DFT results

Q: What does r2SCAN meta-GGA give for W-site As (AsW) in D019 WCo3 (P6_3/mmc) (sublattice concentration 1/6)?
A: The density of states within about 0.4 eV of the Fermi level is 0.658 states/eV per atom, the spin polarisation near the Fermi level is -13.47 %, the net spin moment of the cell is 9.34 μB and the largest spin moment on one atom is 0.700 μB.